## one hafnium atom on an unsupported 1T-TiS₂ monolayer with two sulfur vacancies, one on each side, at the closest possible distance
rev-vdW-DF2 on r²SCAN+rVV10 geometries results
remark: not checked against measurements; the empty opening is metastable; at its deepest site the atom has taken the place of one Ti, which it pushed off; a lower state that displaces an atom of the sheet isn't counted
out-of-plane migration barrier through the layer, starting at the deepest site: 1.40 eV